DFT results

Formula & Space group & Case & Functional & Surface energy γ [J/m²] \\
\hline
Ni2HfY(001) & Amm2 & ISPIN = 1 & r²SCAN & 1.30 \\
Mg3Er4Si2(100) & Cmmm & - & r²SCAN & 1.14 \\
YZn12 & I4/mmm & (111) surface & r²SCAN & 1.18 \\
MgRhSn2 & P21/c & (10-1) surface & r²SCAN & 0.67 \\
Cu2SrSi2(112) & I4/mmm & - & r²SCAN & 1.04 \\
Hf2Sc2CaN5(31-2) & C2/m & - & r²SCAN & 1.34 \\
Fe2VSc(210) & Fm-3m & - & r²SCAN & 1.88 \\
Th5Mn2Ni2N9(110) & I4/mmm & - & r2SCAN+rVV10 & 1.54 \\